Simulation summary

| compound | symmetry | functional | nearest-neighbour bond length d(V–Mo) [Å] | smallest vanadium–vanadium separation d_min [Å] | nearest-neighbour bond length d(Nb–V) [Å] |
|---|---|---|---|---|---|
| MoV3Nb | C2/m | r2SCAN | 2.59 | 2.60 | 2.63 |